* cubic GaAs, Ag_Ga center: DFT (r2SCAN) (remark: this charge state isn't settled) Bader charge on Ag for defect charge state q = 0 0.10 e
* PbZrO3 (space group Pbam), Ag_Pb center, Wyckoff position 4h, coordinated by 8 O at 2.73 Å on average: DFT (r2SCAN) Bader charge on Ag for defect charge state q = +1 1.11 e, Bader charge on Ag for defect charge state q = -1 0.64 e, Bader charge on Ag for defect charge state q = -3 -0.33 e